Calculated properties

Compound & System & Functional & ⁶⁹Ga nuclear quadrupole coupling eQV_zz/h [MHz] & Asymmetry parameter η & net spin within the atom's Voronoi cell [electrons] & Integrated s spin density inside the atomic PAW sphere [electrons] & p-orbital spin population in the atom's PAW sphere [electrons] & d-projected spin magnetization within the atom's PAW sphere [electrons] \\
\hline
GaN & substitutional Pd impurity at the Ga site, charge -1, spin 1, about Cs symmetry, nucleus: Ga with 4 N at 1.90 to 1.96 Å, 3.24 Å from the atom with the most spin, mean of 2 alike & DFT-HSE06 & -13.1 & 0.23 & 0.002 & -0.002 & -0.002 & 0.004 \\